Computed values

1. orthorhombic In2O5Ra2 [Ima2], Ra-on-In antisite defect (Ra_In), site 4b, x/a = 0.25, y/b = 0.56, z/c = 0.02: HSE06 hybrid DFT (remark: further charges may be stable) acceptor ionization energy (0/-1) 0.83 eV, (0/-1) level's depth below the conduction band minimum 1.06 eV
2. β-gallium sesquioxide, vacancy-Zn pair (V_O–Zn_Ga): PBE0 (+1/-1) level relative to the valence band maximum 3.54 eV
3. SrCu2O4 [I41/a], Cl on O's site: r2SCAN with HSE06 band edges (+1/0) level relative to the valence band maximum 1.65 eV, donor ionization energy (+1/0) 0.66 eV
4. monoclinic AlIn3N4 [Cm], N-on-Al antisite defect (N_Al): DD-RSH-CAM (+2/+1) level relative to the valence band maximum 1.29 eV, (+2/+1) level's depth below the conduction band minimum 0.24 eV
5. V2O3(SeO3)2 [P21/c], Ti on V's site, site 4e at 0.39 0.13 0.63: r2SCAN+rVV10 with HSE06 band edges acceptor ionization energy (0/-1) 0.99 eV, (0/-1) level's depth below the conduction band minimum 2.31 eV
6. olivine-type Mg2Se4Si, vacancy on the Se sublattice (V_Se), 8d: 0.17, 0.52, 0.25: DD-RSH-CAM (remark: further charges may be stable) (+2/+1) level relative to the valence band maximum 1.34 eV, (+2/+1) level's depth below the conduction band minimum 2.23 eV, (+1/0) level relative to the valence band maximum 1.59 eV, donor ionization energy (+1/0) 1.98 eV
7. monoclinic K6O7Si2 [P2_1/c], Al-on-Si substitution (Al_Si): HSE06 hybrid DFT (remark: further charges may be stable) acceptor ionization energy (0/-1) 1.47 eV, (0/-1) level's depth below the conduction band minimum 3.79 eV
8. monoclinic Cd2Mg2Se3Te [C2], Ni-on-Mg substitution (Ni_Mg): HSE06 hybrid DFT acceptor ionization energy (0/-1) 2.03 eV, (0/-1) level's depth below the conduction band minimum 0.35 eV
9. cubic zirconium tungstate [P2_13], Er-on-Zr substitution (Er_Zr): r2SCAN with HSE06 band edges (remark: 4f levels left out) acceptor ionization energy (0/-1) 1.49 eV, (0/-1) level's depth below the conduction band minimum 3.70 eV
10. m-zirconium(IV) oxide, vacancy-Ti pair (V_Zr–Ti_Zr): r2SCAN meta-GGA (remark: the host may rearrange around Ti_Zr–v_Zr(0); the host may rearrange around Ti_Zr–v_Zr(-2); Ti_Zr–v_Zr can rearrange into a lower defect) (0/-2) level relative to the valence band maximum 1.21 eV
11. tetragonal Ga2Se4Te [I4/m], F-on-Se substitution (F_Se): r2SCAN+rVV10 with HSE06 band edges (+1/-1) level relative to the valence band maximum 1.18 eV, (+1/-1) level's depth below the conduction band minimum 1.02 eV
12. cubic Cd3S4Zn [P-43m], Cd-on-Zn antisite defect (Cd_Zn): DD-RSH-CAM (remark: further charges may be stable) (+2/0) level relative to the valence band maximum 0.04 eV, (+2/0) level's depth below the conduction band minimum 2.89 eV